DFT results

[r2SCAN meta-GGA] CaLa₂Th(BO₃)₄ (P1̄), temperature: 300: lattice thermal conductivity along the c axis at 300 K (BTE, r2SCAN) = 1.68 W/m·K
[r2SCAN+rVV10] BaMg₂Bi₂ (Pnma), temperature: 300: lattice thermal conductivity along the c axis at 300 K (BTE, r2SCAN) = 1.01 W/m·K